First-principles data

r²SCAN+SOC run on HgZnSe2 (P-4m2), B substituting for Zn, 1 in 8 (remark: doubtful: it includes the strain energy of another functional's geometry) finished: ΔE_sub = 3.18 eV
r²SCAN+SOC run on Nb₆CP₂ (C2/m, No. 12), substitutional titanium on the niobium site (Ti(Nb)) (14-fold site), 1 out of 18 finished: ΔE_sub = -0.45 eV
r2SCAN run on CaRu2As2 (I4/mmm), Sn substituting for As, 1 in 10 finished: ΔE_sub = 1.06 eV
r²SCAN+SOC run on Cd₆HgSe₇ (R3m, No. 160), substitutional zinc on the cadmium site (Zn(Cd)) (site 4 of 6), 1 out of 18 (remark: doubtful: it includes the strain energy of another functional's geometry) finished: ΔE_sub = -0.07 eV
PBEsol run on Y₃Rh₂NiIn₃ (P31m, No. 157), substitutional lutetium on the yttrium site (Lu(Y)), 1 out of 9 finished: ΔE_sub = 0.10 eV
PBEsol run on rock-salt GaTe (Fm-3m), S substituting for Te, 1 in 27 (remark: doubtful) finished: ΔE_sub = -0.21 eV
r2SCAN run on V₅S₈ (C2/m, No. 12), substitutional manganese on the vanadium site (Mn(V)) (site 3 of 3), 1 out of 10 finished: ΔE_sub = 0.09 eV
PET-OMat-S (machine-learned potential) run on C15 TiCo2 (Fd-3m), Ta substituting for Co, 1 in 16 finished: ΔE_sub = 0.59 eV